DFT results

Formula; Case; Method; Remark; Et − Ev (0/-1), Si0.25Ge0.75 [eV]
Ge dangling bond (backed by two Ge and one Si) with added OH near the interface of SiO2 on relaxed Si0.25Ge0.75(001); 0.5 angstroms inside the Si0.25Ge0.75 from interface 2; DFT-HSE06; "one site in one model; one charge is only metastable; a lower structure may be missing; the passivant doesn't stay bonded at the defect; the defect moves or rebonds away from this site; its rebonding leaves an atom further out short of a bond; its depth differs with its charge; this method missed its lab check"; 1.41